HSE06+D3 predicts that KInI₂ (Pnma) has a calculated VBM–CBM gap of 1.42 eV. HSE06 predicts that KBiTe₂ (R3̄m) has a calculated VBM–CBM gap of 1.65 eV.